delafossite LaCuO2 [R-3m], -1.5% biaxial strain in the (11-20) plane
functional: PET-MAD-S 1.6+D3(BJ) (machine-learned potential)
energy relative to the unstrained cell: 4.553 meV/atom
mean in-plane stress, positive in tension: -2.792 GPa

Co2CrGe [P4/mmm], biaxial ε∥ = -0.8%, (110) plane
functional: PET-OMat-S (machine-learned potential)
energy relative to the unstrained cell: 1.082 meV/atom
mean in-plane stress, positive in tension: -1.758 GPa

Mg2LaAs2 [P-3m1], +3% biaxial strain in the (0001) plane
functional: PBEsol
remark: doubtful
energy relative to the unstrained cell: 13.44 meV/atom

FePt4Ni4 [I4/mmm], -2.4% uniaxial strain along [100]
functional: MACE-MPA-0 (machine-learned potential)
energy relative to the unstrained cell: 6.186 meV/atom
uniaxial stress, positive in tension: -6.515 GPa

tetragonal GaAgS2, +1.6% biaxial (110) strain at constant perpendicular cell length
functional: HSE06
remark: doubtful: two programs disagree under PBEsol
energy relative to the unstrained cell: 4.595 meV/atom

AlInScN3 [P3m1], uniaxially strained by +2.4% along [0001]
functional: SevenNet-l3i5 (machine-learned potential)
energy relative to the unstrained cell: 3.375 meV/atom
uniaxial stress, positive in tension: 3.413 GPa

Al6TiNi3Pt2 [Amm2], uniaxially strained by +1.5% along [100]
functional: SevenNet-0 (machine-learned potential)
remark: doubtful: it relaxed to a cell whose proportions differ from the given one's by over 8%
energy relative to the unstrained cell: 0.707 meV/atom
uniaxial stress, positive in tension: 1.028 GPa

scheelite-type WCaO4, uniaxially strained by +3% along [001]
functional: PBEsol
energy relative to the unstrained cell: 3.141 meV/atom
uniaxial stress, positive in tension: 2.983 GPa

VRbBr6 [F-43m], +4.5% strain along [001], no Poisson relaxation
functional: r2SCAN
energy relative to the unstrained cell: 2.031 meV/atom
uniaxial stress, positive in tension: 0.420 GPa

D019 Fe3Ge [P63/mmc], +2.4% uniaxial strain along [0001], other dimensions held
functional: PBEsol
remark: doubtful
energy relative to the unstrained cell: 6.796 meV/atom

RuNiF6 [P312], uniaxially strained by -2% along [1-100]
functional: MACE-MPA-0 (machine-learned potential)
energy relative to the unstrained cell: 1.286 meV/atom
uniaxial stress, positive in tension: -1.720 GPa

Ba3Ge2Si2 [Immm], +1.5% biaxial strain in the (001) plane
functional: PET-OMAD-S (machine-learned potential)
energy relative to the unstrained cell: 2.755 meV/atom
mean in-plane stress, positive in tension: 1.015 GPa

vacancy-ordered double perovskite Rb2PtCl6 [Fm-3m], +1% biaxial strain in the (001) plane
functional: vdW-DF2
energy relative to the unstrained cell: 0.402 meV/atom
mean in-plane stress, positive in tension: 0.207 GPa

Ni2Co2Fe [R3m], +1.5% biaxial (0001) strain at constant perpendicular cell length
functional: MEAM (force field)
energy relative to the unstrained cell: 7.055 meV/atom
mean in-plane stress, positive in tension: 6.473 GPa

NbBiCa2O6 [C2/m], uniaxially strained by -1% along [010]
functional: SevenNet-0 (machine-learned potential)
energy relative to the unstrained cell: 0.626 meV/atom
uniaxial stress, positive in tension: -1.388 GPa

Al2Ga4PSb5 [P3m1], +2.25% strain along [1-100], no Poisson relaxation
functional: vdW-DF2
energy relative to the unstrained cell: 3.462 meV/atom
uniaxial stress, positive in tension: 1.602 GPa